DFT results

compound, space group, case, method, result
ferroelectric orthorhombic HfO2, -, "V_Hf-H_i associate, C1-symmetric defect with net charge -1", RPBE at r²SCAN's lattice, length of the defect's H-O bond 0.986 Å; d(H···O) from the defect H to the closest acceptor it faces 1.927 Å; oxygen–oxygen bond distance in the defect centre 1.497 Å
rhombohedral LaAlO3, "R-3c, no. 167", "V_La-H_i associate, C2-symmetric defect with net charge -2", PBEsol at r²SCAN's lattice, length of the defect's H-O bond 0.982 Å
zircon (ZrSiO4), -, "Al_Si-H_i associate, C1-symmetric defect with net charge 0", r²SCAN, length of the defect's H-O bond 0.985 Å; d(H···O) from the defect H to the closest acceptor it faces 1.953 Å; net spin magnetic moment 0 μ_B